With DD-RSH-CAM, we obtain for interstitial C in Ga₇AlAs₈ (space group F-43m) (atomically ordered alloy) (remark: a lower state may be missing; this method missed its lab check on levels) a spectral width of the emission at T = 300 K (h⁺ capture, initial q = -1) of 0.35 eV.

Calculations on an Ag substitutional on Ti in rhombohedral barium metatitanate (space group R3m) with DD-RSH-CAM yield an emission FWHM at 300 K for electron capture in charge state -2 of 0.74 eV.

With DD-RSH-CAM, we obtain for Bi on Al's site in GaAl7N8 (space group Cm) (an ordered alloy, on the 4b site with 4 N neighbours at a mean 1.89 Å) a spectral width of the emission at T = 300 K (h⁺ capture, initial q = 0) of 0.56 eV.

Calculations on interstitial Cr in monoclinic diarsenic triselenide with HSE06 hybrid DFT (remark: a lower state may be missing; this method missed its lab check on levels) yield a spectral width of the emission at T = 300 K (h⁺ capture, initial q = +1) of 0.24 eV.

With DD-RSH-CAM, we obtain for interstitial Pd in α-TeO2 (space group P41212) (remark: a lower state may be missing; this method missed its lab check on levels) a spectral width of the emission at T = 300 K (h⁺ capture, initial q = 0) of 0.72 eV.

With DD-RSH-CAM, we obtain for interstitial W in Si2CN4 (space group Aea2) (remark: a lower state may be missing; this method missed its lab check on levels) an emission FWHM at 300 K for electron capture in charge state +1 of 0.73 eV.

Calculations on a Rh substitutional on Zr in zircon-type ZrSiO₄ with HSE06 hybrid DFT yield an emission FWHM at 300 K for electron capture in charge state 0 of 0.70 eV.

Calculations on Re on Mg's site in MgZnO2 (space group Pmc21) (an ordered alloy) with DD-RSH-CAM yield a spectral width of the emission at T = 300 K (h⁺ capture, initial q = +2) of 0.71 eV.

Calculations on a Pt substitutional on Mg in MgZnSe₂ (space group P-4m2) (atomically ordered alloy) with HSE06 hybrid DFT yield a spectral width of the emission at T = 300 K (h⁺ capture, initial q = -1) of 0.50 eV.

Calculations on Pt on Hf's site in HfZrO4 (space group Cmmm) with DD-RSH-CAM (remark: a charge may not be stable) yield a spectral width of the emission at T = 300 K (h⁺ capture, initial q = -1) of 0.86 eV.

With HSE06 hybrid DFT, we obtain for a Pb substitutional on Cd in Mg₃CdTe₄ (space group P-43m) (atomically ordered alloy) an emission FWHM at 300 K for electron capture in charge state +1 of 0.31 eV.